First-principles data

CH3CH2O adsorbed on the (111) face of iridium with an existing adlayer of 1.9 EtCp/nm², slab cell with a surface area of 1.61 nm²
functional: rev-vdW-DF2
shortest bond from adsorbate O to surface Ir: 2.03 Å
longest C-H bond length within the adsorbate: 1.12 Å
C-C bond length within the adsorbate: 1.52 Å
C-O bond length within the adsorbate: 1.40 Å